First-principles data

Compound & Space group & System & Functional & Remark & vF (Fermi-surface average) [×10⁵ m/s] \\
\hline
6R-CaGe2 & R-3m & r2SCAN structure & r2SCAN+SOC & - & 4.60 \\
tetragonal YRh2B2C & I4/mmm & cell and coordinates from the r²SCAN meta-GGA & r2SCAN+SOC & - & 5.94 \\
cubic Sc2Ir & Fd-3m & cell and coordinates from the r²SCAN meta-GGA & DFT-HSE06 & - & 1.43 \\
tetragonal KRh2As2 & I4/mmm & cell and coordinates from the r²SCAN meta-GGA & DFT-HSE06 & - & 7.02 \\
fluorite-type PtGa2 & Fm-3m & r2SCAN structure & DFT-HSE06 & - & 13.4 \\
LaNi2Si2 & I4/mmm & r2SCAN structure & LAK & - & 5.03 \\
zirconium tin carbide MAX phase & - & cell and coordinates from the r²SCAN meta-GGA & DFT-r2SCAN & - & 7.23 \\
orthorhombic Y3Ge5 & Fdd2 & at the r2SCAN equilibrium geometry, lattice constants ordered a < c < b & r2SCAN+SOC & - & 4.47 \\
Y6Pt13Al4 & Im-3m & r2SCAN structure & DFT-HSE06 & - & 5.66 \\
cubic LuTl3 & Pm-3m & cell and coordinates from the r²SCAN meta-GGA & r2SCAN+SOC & - & 8.67 \\
Ti2TlC & P63/mmc & r2SCAN structure & DFT-r2SCAN & - & 5.37 \\
FeB-type hafnium monosilicide & - & structure optimized with r2SCAN, axes chosen so that a > c > b & r2SCAN+SOC & - & 4.93 \\
NaCl-type silver fluoride & - & cell and coordinates from the r²SCAN meta-GGA & DFT-r2SCAN & its Fermi surface is small, so slight doping could change this greatly; it has a gap, or nearly one, in some functional, so may be no metal; the lattice has imaginary phonons at 295 K in one or more functionals & 2.29 \\
filled beta-Mn-type Mo3Ni2N & - & cell and coordinates from the r²SCAN meta-GGA & DFT-r2SCAN & - & 1.91 \\
tetragonal YTe2 & P4/nmm & cell and coordinates from the r²SCAN meta-GGA & r2SCAN+SOC & without dispersion, so weakly bound layers or chains may lie too far apart & 13.1 \\
tetragonal YCu2Ge2 & I4/mmm & cell and coordinates from the r²SCAN meta-GGA & DFT-r2SCAN & - & 8.37 \\
hexagonal Pt3Tl2 & P63/mmc & cell and coordinates from the r²SCAN meta-GGA & DFT-HSE06 & - & 6.60 \\
full-Heusler LiRhGa2 & - & cell and coordinates from the r²SCAN meta-GGA & DFT-PBEsol & - & 8.91 \\
orthorhombic Pd3Be & Cmcm & at the r2SCAN equilibrium geometry, lattice constants ordered a < c < b & LAK & - & 7.50 \\
C40 HfSn2 & - & cell and coordinates from the r²SCAN meta-GGA & r2SCAN+SOC & - & 7.10 \\
orthorhombic LuIrGe & Pnma & relaxed using the r2SCAN functional, b the shortest axis and c the longest & r2SCAN+SOC & - & 3.77 \\
orthorhombic La3Pd5Si & Imma & at the r2SCAN equilibrium geometry, lattice constants ordered a < c < b & LAK & - & 3.33 \\
monoclinic Ni5Sb2 & C2/m & structure optimized with r2SCAN, axes chosen so that a > c > b & r2SCAN+SOC & - & 3.69 \\
trigonal ZrCu2P2 & P-3m1 & cell and coordinates from the r²SCAN meta-GGA & DFT-HSE06 & - & 7.31 \\